Simulation summary

* YMn2Al10 in Cmcm: DFT-r2SCAN largest sphere-integrated spin magnetisation 2.43 Bohr magnetons, total energy of the lowest non-AM ordering minus that of the lowest AM ordering -70 meV per magnetic atom
* SrMo3B4O12 in P1: r2SCAN+U largest sphere-integrated spin magnetisation 1.72 Bohr magnetons